a-Ge–As–Te–S (19 at.% Ge, 32 at.% As, 21 at.% Te and 28 at.% S) by r2SCAN with HSE06's shift (remark: a learned potential made the glass; this method failed a lab check: Tauc gap, between like materials) => calculated Tauc gap 1.033 eV